{"compound": "wurtzite gallium nitride", "space_group": "P6₃mc", "system": "Co substituting for Ga, charge 0, spin 2, about Cs symmetry, nucleus: Co with 4 N at 1.94 to 1.96 Å, part of the defect and with the most spin", "method": "DFT-HSE06", "remark": "transition-metal guests' couplings missed their lab check; the orbital term is left out, and may be large", "cobalt-59 hyperfine interaction tensor eigenvalue closest to zero [MHz]": -43.9, "⁵⁹Co principal A value (middle by magnitude) [MHz]": -177, "largest-magnitude ⁵⁹Co principal HFCC Aii [MHz]": -178, "⁵⁹Co isotropic HFC constant (core-electron contribution) [MHz]": -187}
{"compound": "baddeleyite-type hafnium oxide", "system": "Co substituting for Hf, charge +1, spin 1, about C1 symmetry, nucleus: Co with 6 O at 1.83 to 2.06 Å, part of the defect and with the most spin", "method": "DFT-HSE06", "remark": "transition-metal guests' couplings missed their lab check; a lower, rearranged state exists; the ground state is unsure; the orbital term is left out, and may be large", "cobalt-59 hyperfine interaction tensor eigenvalue closest to zero [MHz]": 52.3, "⁵⁹Co principal A value (middle by magnitude) [MHz]": -72.9, "largest-magnitude ⁵⁹Co principal HFCC Aii [MHz]": -179, "⁵⁹Co isotropic HFC constant (core-electron contribution) [MHz]": -164}
{"compound": "4H-silicon carbide", "system": "Co substituting for Si, 4H polytype, charge -2, spin 3/2, on the hexagonal site of Si, about C3v symmetry, nucleus: Co with 4 C at 2.02 to 2.03 Å, part of the defect and with the most spin", "method": "DFT-HSE06", "remark": "transition-metal guests' couplings missed their lab check; the orbital term is left out, and may be large", "cobalt-59 hyperfine interaction tensor eigenvalue closest to zero [MHz]": -82.2, "⁵⁹Co principal A value (middle by magnitude) [MHz]": -82.2, "largest-magnitude ⁵⁹Co principal HFCC Aii [MHz]": -87.0, "⁵⁹Co isotropic HFC constant (core-electron contribution) [MHz]": -197}